Simulation summary

[an independent-particle absorption spectrum (r2SCAN+rVV10, shifted to HSE06's gap)] ThSeS in Pnma: photon energy at which absorption reaches 1 per μm = 2.29 eV, electronic permittivity by independent particles = 8.90, spread of the onset of absorption between polarisations = 0.23 eV, calculated height of the onset of absorption above the band gap = 1.13 eV
[r2SCAN+rVV10 with independent particles and HSE06's gap, where absorption reaches 1 per μm] YCuSe2 in P3m1 (remark: by direct transitions alone, 0.59 eV above the indirect gap): photon energy at which absorption reaches 1 per μm = 2.55 eV
[r2SCAN+rVV10 with independent particles and HSE06's gap, where absorption reaches 1 per μm] NaIBr2 in R-3m (remark: by direct transitions alone, 0.65 eV above the indirect gap): photon energy at which absorption reaches 1 per μm = 2.67 eV
[r2SCAN+rVV10 with independent particles and HSE06's gap, where absorption reaches 1 per μm] Cs2Sn2S5 in P-43m: photon energy at which absorption reaches 1 per μm = 3.34 eV
[r2SCAN+D4 with independent particles and HSE06's gap, where absorption reaches 1 per μm] HfTi2Se2S4 in Cm, gap: HSE06, wavelength: 1350, thickness: 500 (remark: by direct transitions alone, 0.22 eV above the indirect gap): photon energy at which absorption reaches 1 per μm = 0.86 eV
[r2SCAN with independent particles and HSE06's gap, where absorption reaches 1 per μm] dipotassium oxide in P42/mnm (remark: by direct transitions alone, 0.21 eV above the indirect gap): photon energy at which absorption reaches 1 per μm = 2.05 eV
[r2SCAN with independent particles and HSE06's gap, where absorption reaches 1 per μm] Ba3CaMoO7 in P21/m: photon energy at which absorption reaches 1 per μm = 3.40 eV
[r2SCAN with independent particles and HSE06's gap, where absorption reaches 1 per μm] K12Ti2SiS12 in P-421c, gap: HSE06, wavelength: 589, thickness: 500: photon energy at which absorption reaches 1 per μm = 3.79 eV
[r2SCAN+rVV10 with independent particles and HSE06's gap, where absorption reaches 1 per μm] Cs2TeI2Cl4 in I4/mmm (remark: by direct transitions alone, 0.25 eV above the indirect gap): photon energy at which absorption reaches 1 per μm = 2.45 eV
[r2SCAN with independent particles and HSE06's gap, where absorption reaches 1 per μm] sodium hexafluorohafnate in P-31m, gap: HSE06, wavelength: 589, thickness: 500: photon energy at which absorption reaches 1 per μm = 9.83 eV
[r2SCAN with independent particles and r2SCAN's gap, where absorption reaches 1 per μm] HfGeTe4 in Pmn21, gap: own, wavelength: 589, thickness: 500: photon energy at which absorption reaches 1 per μm = 1.01 eV
[r2SCAN+rVV10 with independent particles and r2SCAN+rVV10's gap, where absorption reaches 1 per μm] defect chalcopyrite cadmium indium telluride: photon energy at which absorption reaches 1 per μm = 1.42 eV